[r2SCAN] Co solute atom in the Σ7 (321)/[-111] symmetric tilt GB in face-centred cubic Cu, substitutional at a Cu site 3.0 Å from the GB plane, one solute per 0.96 nm² (remark: this method missed its lab check): segregation energy from a substitutional site in bulk Cu (negative if bound) = -0.02 eV
[r2SCAN] Mn at the coincidence interface of Cu(111) with O-terminated α-quartz SiO2(0001), most stable interstitial site, one solute atom per 0.66 nm², matched at 4:1 surface cells, rotated by 0°, SiO2 strained by 2.8% and 2.8% (remark: not checked against measurements; an idealized interface, with no sites tried inside the SiO2): segregation energy from a substitutional site in bulk Cu (negative if bound) = -0.62 eV
[r2SCAN] interfacial Al at coincident Cu(111)/w-AlN(000-1) (N-terminated), most compressed Cu site, solute density 1/0.72 nm⁻², coincidence cell 13:9, twist 13.9°, ε(AlN) = -2.2%, -2.2% (remark: not checked against measurements; an idealized interface, with no sites tried inside the AlN): segregation energy from a substitutional site in bulk Cu (negative if bound) = -0.16 eV
[PBEsol] Mg at the coincidence interface of Cu(111) with N-terminated WC-type TaN(0001), one solute atom per 0.66 nm², matched at 4:3 surface cells, rotated by 30°, TaN strained by -0.6% and -0.6% (remark: not checked against measurements; an idealized interface, with no sites tried inside the TaN): segregation energy from a substitutional site in bulk Cu (negative if bound) (most stable site) = -1.09 eV
[r2SCAN] Ti at the coincidence interface between Cu(111) and Ti-terminated TiN(111), 1 solute per 0.66 nm², 4:3 surface unit cell match, twist angle 30°, TiN strain -2.4% and -2.4% (remark: not checked against measurements; an idealized interface, with no sites tried inside the TiN): segregation energy from a substitutional site in bulk Cu (negative if bound) (most stable site) = -0.25 eV
[r2SCAN] Al at the Cu(111)/β-Si3N4(0001) coincidence interface, most open Cu site substituted (one solute per 0.50 nm²), 9:1 commensurate cells, misorientation 0°, Si3N4 strains -0.3% and -0.3% (remark: not checked against measurements; an idealized interface, with no sites tried inside the Si3N4): segregation energy from a substitutional site in bulk Cu (negative if bound) = 0.03 eV
[r²SCAN+rVV10] Ag solute at the Cu(111)∥BLG coincidence-lattice interface, one solute atom per 0.66 nm², matched at 12:13 surface cells, rotated by 16.1°, graphene strained by -1.5% and -1.5% (remark: not checked against measurements; an idealized interface, with no sites tried inside the graphene): segregation energy from a substitutional site in bulk Cu (negative if bound) (most stable site) = -0.55 eV
[PBEsol] Mg segregant at the Al-terminated Cu(111)/α-Al2O3(0001) coincidence interface, 1 solute per 0.72 nm², 13:4 surface unit cell match, twist angle 13.9°, Al2O3 strain -4.2% and -4.2% (remark: not checked against measurements; an idealized interface, with no sites tried inside the Al2O3; the cell's two interfaces act on each other across the thin layer): segregation energy from a substitutional site in bulk Cu (negative if bound) (most stable site) = -2.12 eV